Computed values

With r²SCAN, we obtain for Nb4Al3 [I4/mmm, tetragonal] (-1.5% biaxial strain in the (001) plane) a strain perpendicular to the (001) plane of 1.218 %. With LDA, we obtain for LaNiCuSi2 [P4/nmm, tetragonal] (remark: doubtful: it includes the strain energy of another functional's geometry) an E_f of -0.73 eV/atom. With GGA-PBEsol, we obtain for Sc2TiPd [P4/mmm, tetragonal] an E_f of -0.37 eV/atom. Calculations on Ti7Cr [I4/mmm, tetragonal] with HSE12s yield a calculated bandgap energy of 0.00 eV. Calculations on In4BAs4Sb [R3m, rhombohedral] with GGA-PBEsol yield a V/N of 26.5 Å³/atom. With LC-ωPBE, we obtain for K2NaYCl6 [R-3] (+3% biaxial strain in the (0001) plane) a calculated Eg (direct) of 11.86 eV and a median of the energy distribution of optical transitions of 16.88 eV. With HSE, we obtain for Sc4HfNi5 [P4/mmm, tetragonal] (remark: doubtful: it includes the strain energy of another functional's geometry) an E_f of -0.50 eV/atom. Calculations on MgHfZn [P4/nmm, tetragonal] with r2SCAN+rVV10 yield a V/N of 18.9 Å³/atom. With HSEsol, we obtain for MnFe2PdPt2 [P4mm, tetragonal] (remark: not the ground state) a density of states N(E) averaged over approximately EF ± 0.2 eV of 0.342 states/eV per atom, a spin polarization P close to the Fermi level of -48.36 % and a maximum site-projected spin moment of 4.325 μB. Calculations on La3TiO4Cl5 [Pnma, orthorhombic] (-2% biaxial strain in the (100) plane) with HSE yield a calculated Eg (direct) of 5.184 eV, a hole conductivity effective mass (directional harmonic mean) of 0.895 m_0, a strain-induced change in total energy of 6.241 meV atom⁻¹ and a ⟨σ∥⟩ (tension positive) of -2.616 GPa. With LDA, we obtain for CaInF6 [Fm-3m, cubic] a density of states N(E) averaged over approximately EF ± 0.2 eV of 1.531 states/eV per atom, a C11 of 151.1 GPa, a C12 of 18.57 GPa and a C44 of 0.28 GPa. Calculations on Y6Ir4AgAu [I4/mmm, tetragonal] with r²SCAN yield a lowest zone-center optical phonon frequency (negative if imaginary) of 49.65 1/cm. With LDA, we obtain for PbSnBi2 [Fm-3m, cubic] a density of states N(E) averaged over approximately EF ± 0.2 eV of 0.659 states/eV per atom and a mean magnitude of the group velocity on the Fermi surface of 10.32 10⁵ m/s. Calculations on CF2OS [P21/c, monoclinic] with r2SCAN+D3(BJ) yield an ε(0) of 3.0. With GGA-PBEsol, we obtain for PtAu2Cu4 [Cmmm, orthorhombic] a density of states N(E) averaged over approximately EF ± 0.2 eV of 0.332 states/eV per atom. In experiments on MnB2 (P6/mmm), the ordered moment is 2.6 μB (for Mn, 77 K). Calculations on AlB2-type MnB2 with GGA-PBEsol (remark: not the ground state) yield a C12 of 178.1 GPa, a C13 of 139.9 GPa, a C33 of 423.1 GPa, a C44 of 151.8 GPa, a maximum site-projected spin moment of 1.720 μB and a νH of 0.231.